Simulation summary

Formula, Case, Theory, Remark, Isotropic ¹⁷O HFCC [MHz], Electron–nuclear dipolar coupling constant T for ¹⁷O (A∥ = A_iso + 2T) [MHz], C_Q(¹⁷O) [MHz], Quadrupole asymmetry parameter, Voronoi spin population of the atom [electrons], Spin-up minus spin-down p occupation in the atom's PAW sphere [electrons]
θ-alumina, "complex of O-site N and O-site N, charge -1, spin 1/2, on the O site with 3 Al at a mean 1.79 Å and the O site with 3 Al at a mean 1.79 Å, about C2h symmetry, nucleus: O with 3 Al at 1.75 to 1.87 Å, 3.04 Å from the atom with the most spin, mean of 2 alike", hybrid DFT (HSE06), this charge is never the stable one, -2.53, -1.58, 3.99, 0.30, 0.010, 0.007